We ran DFT-r2SCAN on the LaLiTe₂(10-14) surface (R-3m) and found that its surface energy is 0.32 J/m2.